{"formula": "amorphous InGaZnO4", "case": "O atom (bonded to 1 In and 3 Zn; 3.75 Å from the defect) at an O vacancy holding two H (charge +2; as one H on metal and a hydroxyl; the missing O was bonded to 1 Ga and 3 Zn; nearest metals Zn at 1.8 Å, Zn at 1.9 Å, Zn at 2.7 Å, Ga at 3.1 Å and In at 3.4 Å)", "xc": "r²SCAN", "remark": "such values missed their lab check; a learned potential made the glass", "quadrupole coupling C_Q of ¹⁷O [MHz]": 2.75, "field-gradient asymmetry η": 0.25}